Calculated properties

clean Co(0001) surface, reaction CoCp(CO)2 → C7H4CoO2* + H* (by C-H scission; CoCp(CO)2 = dicarbonyl(cyclopentadienyl)cobalt), 0.84 nm² supercell, gas pressure 10 Pa / transition-state theory on r2SCAN+rVV10 (remark: this method missed its lab check on sticking probabilities; with estimated vibrations) / Arrhenius activation energy of the reaction from the adsorbed state (250 °C): 0.90 eV / log10 of the prefactor of the reaction from the adsorbed state in s⁻¹ (250 °C): 13.3 / log10 of the rate constant of the reaction from the adsorbed state in s⁻¹ (250 °C): 4.6 / log10 of the reaction probability per collision (250 °C): 0.0
pristine cubic TaN(100), distorted, reaction Mo(cht)(CO)3 → Mo(cht)(CO)2* + CO* (Mo(cht)(CO)3 = tricarbonyl(cycloheptatriene)molybdenum), lateral cell area: 1.54 nm² / rev-vdW-DF2//r2SCAN+rVV10 (remark: r2SCAN+rVV10 missed its lab check on barriers; a structure isn't fully relaxed; its electronic state is in doubt; the adsorbed molecule has a nearly broken bond; the ideal slab's distortion is peculiar to this cell) / activation barrier (from the adsorbed state): 1.75 eV
non-crystalline SiO2 with 4.1 surface OH groups per square nanometer, reaction O-H* + MoCl5 → O-MoCl4* + HCl at a full inhibitor layer of (dimethylamino)dimethyl(3,3,3-trifluoropropyl)silane (bound by SiMe2(C2H4CF3)(NMe2) + H* → SiC5H10F3* + C2H7N; 2.1 per nm²), lateral cell area: 1.45 nm² / optB88-vdW//r2SCAN+rVV10 (remark: not checked against measurements; an unconfirmed saddle; one patch of a glass that a learned potential made; the slab has a lower form) / transition-state energy (relative to the separated reactants): 0.38 eV / activation barrier (from the adsorbed state): 1.19 eV / shift of the transition-state energy by the inhibitor (inhibited less uninhibited surface, each at its best site): 1.00 eV
clean Mo(110) surface, MoF6 adsorbed on a full inhibitor layer of bis(dimethylamino)dimethylsilane (bound by SiMe2(NMe2)2 → SiC6H17N2* + ½ H2; 2.0 per nm²), less one molecule per cell,, 1.54 nm² supercell, gas pressure 10 Pa / transition-state theory on r2SCAN+rVV10 (remark: not checked against measurements; with estimated vibrations) / log10 of the equilibrium fractional coverage by the intact molecule, ignoring reactions (400 °C): 0.0
amorphous MoO3 with 4.1 OH per nm² (a model of molybdenum's native oxide), reaction O-H* + MoO2Cl2 → O-MoO2Cl* + HCl at a full inhibitor layer of pyridine (bound by pyridine → C5H4N* + H*; 2.0 per nm²), 1.46 nm² cell, gas at 10 Pa / transition-state theory on HSE06-D3(BJ)//r2SCAN+rVV10 (remark: not checked against measurements; a structure isn't fully relaxed; from a constrained structure, not a true saddle; its electronic state is in doubt; one patch of a glass that a learned potential made; with estimated vibrations) / log10 of the net rate per site in s⁻¹, ignoring competing reactions (250 °C): 4.2 / log10 of the net rate per site in s⁻¹, ignoring competing reactions (400 °C): 4.1 / log10 of the net rate per site in s⁻¹, ignoring competing reactions (550 °C): 3.7
clean Ru(0001) surface, reaction Hf(MeCp)2Me2 → C14H19Hf* + H* (by C-H scission; Hf(MeCp)2Me2 = dimethylbis(methylcyclopentadienyl)hafnium), lateral cell area: 1.57 nm² / r2SCAN+rVV10 / C-H distance at the transition state (a bond that the reaction breaks): 1.52 Å / lower bound on the transition state's imaginary frequency: 946 cm-1
clean Cu(111) surface, reaction [C6H6N]* + Si2Cl6 → Cl* + [C6H6N]Si(SiCl3)Cl2 at a full inhibitor layer of aniline (bound by aniline → C6H6N* + ½ H2; 5.4 per nm²), 1.48 nm² supercell, gas pressure 10 Pa / transition-state theory on rev-vdW-DF2//r2SCAN+rVV10 (remark: not checked against measurements; a surface atom is drawn up, over an unknown barrier; with estimated vibrations) / Arrhenius activation energy of desorption of the gaseous product (400 °C): 0.74 eV / log10 of the rate constant of desorption of the gaseous product in s⁻¹ (400 °C): 12.5
non-crystalline Al2O3 with 7.2 surface OH groups per square nanometer, MoCl5 adsorbed on a full inhibitor layer of pinacolborane (bound by HBpin + H* → BC6H12O2* + H2; 2.7 per nm²), lateral cell area: 1.11 nm² / r2SCAN+rVV10 (remark: one patch of a glass that a learned potential made; the slab has a lower form) / shortest distance from the molecule's Cl to an inhibitor's H: 2.88 Å / height of the precursor's Mo above the undisturbed layer's top heavy atom: 0.5 Å / net Bader charge of the adsorbed molecule: -0.01 e
clean C54-TiSi2(001), reaction Hf(NMe2)4 → Hf(NMe2)3* + NMe2* (Hf(NMe2)4 = tetrakis(dimethylamido)hafnium) at a full inhibitor layer of ethanol (bound by EtOH → C2H5O* + H*; 5.1 per nm²), lateral cell area: 1.57 nm² / r2SCAN+rVV10 (remark: not checked against measurements; from a constrained structure, not a true saddle; the inhibitors move aside, over an unknown barrier; the slab has a lower form) / transition-state energy (relative to the separated reactants): 1.94 eV / activation barrier (from the adsorbed state): 2.56 eV / shift of the transition-state energy by the inhibitor (inhibited less uninhibited surface, each at its best site): 4.76 eV
NH2/OH/NH-terminated amorphous Si2N2O (1.7, 3.4 and 3.4 groups/nm², respectively), reaction N-H* + Hf(NMe2)4 → N-Hf(NMe2)3* + HNMe2 (Hf(NMe2)4 = tetrakis(dimethylamido)hafnium) at a full inhibitor layer of (dimethylamino)trimethylsilane (bound by SiMe3(NMe2) + H* → SiC3H9* + C2H7N; 2.5 per nm²), 1.18 nm² supercell, gas pressure 10 Pa / transition-state theory on rev-vdW-DF2//r2SCAN+rVV10 (remark: not checked against measurements; its edge-sharing tetrahedra may be unusually reactive; one patch of a glass that a learned potential made; the slab has a lower form; with estimated vibrations) / log10 of the net rate per site in s⁻¹, ignoring competing reactions (150 °C): -29.7 / log10 of the net rate per site in s⁻¹, ignoring competing reactions (250 °C): -25.7 / log10 of the net rate per site in s⁻¹, ignoring competing reactions (350 °C): -23.1
wurtzite CoO(0001) with 5.7 bridging OH per nm² (a model of native cobalt oxide), reaction Ru(tmm)(CO)3 → Ru(tmm)(CO)2* + CO (Ru(tmm)(CO)3 = tricarbonyl(trimethylenemethane)ruthenium) at a full inhibitor layer of butylphosphonic acid (bound by BuPO3H2 → PC4H10O3* + H*; 2.8 per nm²), less one molecule per cell,, 1.40 nm² supercell, gas pressure 10 Pa / transition-state theory on r2SCAN+rVV10 (remark: not checked against measurements; a product has no bond to the surface, and might desorb; the separated products may be too high; with estimated vibrations) / Arrhenius activation energy of desorption of the gaseous product (250 °C): 0.49 eV / log10 of the prefactor of desorption of the gaseous product in s⁻¹ (250 °C): 15.7 / log10 of the rate constant of desorption of the gaseous product in s⁻¹ (250 °C): 11.0
bare amorphous HfO2 substrate, reaction [C6H6N]* + Ru(tmm)(CO)3 → [C6H6N]Ru(tmm)(CO)2* + CO (Ru(tmm)(CO)3 = tricarbonyl(trimethylenemethane)ruthenium) at a full inhibitor layer of aniline (bound by aniline → C6H6N* + H*; 1.7 per nm²), less one molecule per cell,, 1.19 nm² supercell, gas pressure 10 Pa / transition-state theory on HSE06-D3(BJ)//r2SCAN+rVV10 (remark: not checked against measurements; an unconfirmed saddle; one patch of a glass that a learned potential made; the reference layer relaxed to a lower form; with estimated vibrations) / log10 of the net rate per site in s⁻¹, ignoring competing reactions (150 °C): -7.9 / log10 of the net rate per site in s⁻¹, ignoring competing reactions (250 °C): -6.4 / log10 of the net rate per site in s⁻¹, ignoring competing reactions (350 °C): -5.5